Computed values

1. SrMg3C8 (Cm): BEEF-vdW mean electron mass 0.55 electron masses
2. monoclinic PbMn2I6 (#12), atomically thin sheet, 1-layer: MS0 largest spin moment on one atom 4.525 μB
3. rhombohedral Ba3SbO6 (#148), Bi-for-Sb substitution (Bi_Sb), 1 in every 4 substituted: r2SCAN lattice constant a 6.416 Å, lattice constant c 14.93 Å, mean distance from the doped site to its 6 nearest neighbours 2.099 Å, change in volume per atom 1.307 %
4. tetragonal BaScSi(101) slab (#129), film thickness 8.0 Å: TM (remark: doubtful: it includes the strain energy of another functional's geometry) surface energy 1.0 J/m²